Simulation summary

monoclinic zirconia, hydrogen–magnesium complex (H$_{i}$–Mg$_{Zr}$), charge -1, C1 symmetry, atom: the defect's H, with 1 O, 1 Mg and 1 Zr as neighbours / DFT-r2SCAN / largest eigenvalue of the on-site force-constant matrix (all other atoms held fixed) 36.8 eV/Å² / on-site force constant along the intermediate principal axis (all other atoms fixed) 4.51 eV/Å² / minimum principal value of the onsite force-constant tensor Φ$_{ii}$ (all other atoms clamped) 1.89 eV/Å² / harmonic zero-point energy difference (H minus D) 88 meV
layered hexagonal (held flat) AlN with Zn on 16.7% of the cation sites and Si on 16.7% of the cation sites, stress-free, one quasi-random Al32Zn8Si8N48 cell / HSE06 on r2SCAN+rVV10 geometries (remark: this method missed its lab check) / theoretical energy gap (counting any defect levels) 3.5 eV